{"formula": "bare (10-10) surface of β-Si3N4", "case": "etch step HBr(g) → Br (on 1 Si) + H (on 1 N) (HBr splitting its H-Br bond, starting over Si and N), 1.32 nm² surface cell", "xc": "rev-vdW-DF2//r2SCAN+rVV10", "remark": "not checked against measurements", "reaction barrier measured from the adsorbed initial state [eV]": 0.24, "transition-state energy relative to the separated reactants [eV]": -0.47, "E_a,rev [eV]": 1.56}
{"formula": "α-cristobalite SiO2(101) with 4.9 single silanols per nm²", "case": "reaction O-Zr(NEtMe)3* + N2H4 → O-Zr(NEtMe)2(NHNH2)* + HNEtMe (co-reactant's ligand exchange; following O-H* + Zr(NEtMe)4 → O-Zr(NEtMe)3* + HNEtMe; the grafted Zr is bonded to one O and one OH of the surface), 1.63 nm² cell", "xc": "HSE06-D3(BJ)//r2SCAN+rVV10", "remark": "r2SCAN+rVV10 missed its lab check on barriers; a barrierless path may exist; a higher saddle may lie on the way; a lower path may exist", "ΔE‡ relative to the adsorbed reactants [eV]": 0.81, "transition-state energy relative to the separated reactants [eV]": -0.07}
{"formula": "H-terminated Ge(111) with one H per top-layer Ge atom", "case": "reaction Ge-H* + InMe3 → Ge-InMe2* + CH4 (ligand exchange on a hydrogen-ended surface), 1.25 nm² surface cell", "xc": "HSE06-D3(BJ)//r2SCAN+rVV10", "remark": "not checked against measurements", "activation energy with respect to the adsorbed reactant [eV]": 0.96, "transition-state energy relative to the separated reactants [eV]": 0.38, "reverse reaction barrier relative to the adsorbed product state [eV]": 2.16, "overall energy barrier including desorption (largest rise from any state to a later one) [eV]": 0.96}
{"formula": "fluorinated α-Al2O3(0001) slab with a terminal F density of 5.1 nm⁻² and a bridging F density of 5.1 nm⁻²", "case": "etch step *AlF2 + *O + HF(g) + H2O(g) → *AlF2-F + *O-H + H2O(g) (HF splitting its H-F bond over AlF2 and O, with H2O as the proton's relay), 1.37 nm² surface cell", "xc": "RPBE//r2SCAN+rVV10", "remark": "not checked against measurements; a barrierless path may exist; a better way to the gas may need less; a higher saddle may lie on the way; no saddle was found; other bonds change too; the product isn't quite the equation's", "energy barrier measured from the path's initial state [eV]": 1.26}